1. glassy InGaZnO4, O atom (neighbours In at 2.02 Å (which has 4 O), In at 2.10 Å (6 O), In at 2.24 Å (4 O); 3.09 Å from the defect) at an O vacancy holding one H (charge 0; as H on metal; the missing O was bonded to 1 In, 1 Ga and 1 Zn; nearest metals Ga at 1.6 Å, In at 1.8 Å, Ga at 2.6 Å, Ga at 3.5 Å and Ga at 3.6 Å): LAK on r2SCAN geometries (remark: not checked against measurements; a learned potential made the glass; the structure isn't a minimum in HSE06; this form is never the stable one in HSE06) isotropic ¹⁷O hyperfine coupling -65.5 MHz, principal ¹⁷O hyperfine value (smallest in size) -55.1 MHz, principal ¹⁷O hyperfine value (middle in size) -55.2 MHz, principal ¹⁷O hyperfine value (largest in size) -86.2 MHz